{"formula": "Cs2MnSiO4", "sg": "Cmc21", "xc": "r2SCAN+U", "mean Bader charge (Cs) [e]": 0.85, "mean Bader charge (Mn) [e]": 1.45, "mean Bader charge (Si) [e]": 3.29, "mean Bader charge (O) [e]": -1.61}
{"formula": "Mg3Al11", "sg": "Immm", "xc": "r2SCAN meta-GGA", "volume [Å³ per atom]": 18.2}
{"formula": "DyCuSb2", "sg": "P4/nmm", "xc": "r2SCAN meta-GGA", "unscreened plasma energy of free electrons [eV]": 5.04, "least unscreened plasma energy over polarisations [eV]": 2.26, "lowest plasmon [eV]": 15.37, "sunlight absorbed by an opaque piece [%]": 45, "daylight through a 10 nm film [%]": 26, "width of hyperbolic range [eV]": 0.00}
{"formula": "TiNbPd14", "sg": "P4/mmm", "xc": "r2SCAN meta-GGA", "states at the Fermi level per eV per atom of its element (Ti 3d)": 0.68, "states at the Fermi level per eV per atom of its element (Nb 4d)": 0.94, "states at the Fermi level per eV per atom of its element (Pd 4d)": 0.76}